HSE06 hybrid DFT predicts that Sc3AsS2 (Immm) has a formation energy of -1.91 eV per atom. HSE06 hybrid DFT predicts that Li2LaNaCl6 (R3) has a formation energy of -2.18 eV per atom.